Computed values

MACE-MPA-0 (machine-learned potential) predicts that Mg$_{4}$SnSe$_{5}$ (R-3m) has a shear modulus (VRH average) of 34.37 GPa, an isotropic Young's modulus in the Voigt–Reuss–Hill (VRH) scheme of 86.19 GPa, an elastic tensor component C$_{11}$ of 98.28 GPa, an elastic tensor component C$_{12}$ of 35.56 GPa, an elastic tensor component C$_{13}$ of 37.54 GPa and an elastic tensor component C$_{33}$ of 108.2 GPa.
DFT (r2SCAN) predicts that Sc$_{2}$BiSb (P3m1) (P3m1 configuration, 25% heteroatomic pairs) has a lattice constant a of 4.214 Å, a c lattice constant of 13.85 Å, a ρ of 6.559 g/cc and a mean nearest-neighbour (NN) spacing of 2.973 Å.
RS-DDH predicts that CuGaC$_{4}$N$_{4}$ (P-43m) has a calculated minimum direct band gap of 6.309 eV.
DFT (r2SCAN) gives Pb$_{2}$SnTi$_{3}$O$_{9}$ (P4/mmm) (at p = 2 GPa) a lattice constant a of 3.920 Å, a c lattice constant of 11.76 Å, a ρ of 7.543 g/cc, a mean nearest-neighbour (NN) spacing of 2.119 Å, a smallest first-neighbour distance of titanium of 1.947 Å and a maximum distance from Ti to its first-shell neighbors of 1.967 Å.